First-principles data

formula	symmetry	case	method	remark	result	observed
Ti2AlSn	I-4m2	-	PET-OMat-S (machine-learned potential)	-	mean atomic volume 18 Å³ per atom	-
lanthanum lutetium silver oxide LaLuAg2O2	Imma, orthorhombic	-	GGA-PBEsol	-	heat of formation -2.0 eV per atom	-
bismuth oxytelluride	I4/mmm, tetragonal	(001) plane strained biaxially by +0.8%	TPSS	-	mean atomic volume 21 Å³ per atom	-
LaHBrI	R3m, rhombohedral	at 2 gigapascals	rVV10	-	frequency of the lowest Γ-point optical mode (negative values denote imaginary frequencies) 85.22 cm-1	-
lutetium scandium copper oxide LuScCu2O4	P-3m1, trigonal	-	GGA-PBEsol	without LO-TO splitting	highest-frequency Γ mode without LO–TO splitting 739 cm-1	-
monoclinic gallium oxide	-	(100) plane strained biaxially by -2.4%	GGA-PBEsol	-	static dielectric constant 12	unstrained Ga2O3 (β, monoclinic, C2/m): static permittivity = 10
ordered Sn0.25Si0.25Ge0.5	Pm, monoclinic	under uniaxial strain of +1% in the [010] direction	r²SCAN	-	a 7.138 Å; lattice parameter b 4.174 Å; unit cell dimension c 7.151 Å; mass per unit volume 4.822 g cm⁻³; avg. NN distance rNN 2.458 Å; smallest first-neighbour distance of silicon 2.393 Å	-
thallium silver telluride TlAgTe	P-6m2, hexagonal	-	PET-MAD-S 1.6 (machine-learned potential)	-	bulk modulus B 29 GPa	-